Computed values

Al-containing symmetric tilt CSL boundary Σ13 (320)[001] in fcc-Cu, 1.45 solute atoms per nm²; GGA-PBEsol (remark: the same calculation in r2SCAN missed its lab check); segregation energy from its most stable site in bulk Cu (negative if bound) (most stable site): -0.24 eV